Calculated properties

Within r2SCAN molecular dynamics, the recoil ejection of Hf from the surface of OH-bearing amorphous HfO₂ with 6.7 OH per nm² (single trajectory, Hf bonded to 7 O atoms of the slab and 4.27 Å lower than the highest atom, given 27.55 eV of kinetic energy along the outward normal, 1.19 nm² supercell, T = 0 K) (remark: a learned potential made the glass) is found to have a potential energy gain after 10.3 fs of 1.86 eV, a potential energy gain after 19.3 fs of 3.69 eV, a potential energy gain after 29.8 fs of 5.16 eV, a potential energy gain after 40.3 fs of 6.57 eV, a potential energy gain after 52.3 fs of 8.61 eV and a potential energy gain after 65.8 fs of 11.06 eV.

Within r2SCAN molecular dynamics, one impact of a neutral 25 eV Ar atom on Si(111), with one H on each top Si atom, after 7.8 exchanges per nm² of H for F (incident along the normal, aimed at a point 0.1 Å from the highest Si atom, on a line that passes 0.10 Å from F 1.6 Å above the top and 0.10 Å from Si at the top, slab at 0 K, depths below the host's highest atom, negative above it) (remark: one trajectory, not a mean) is found to have a potential energy gain after 342.7 fs of 10.89 eV and a potential energy gain after 510.7 fs of 9.86 eV.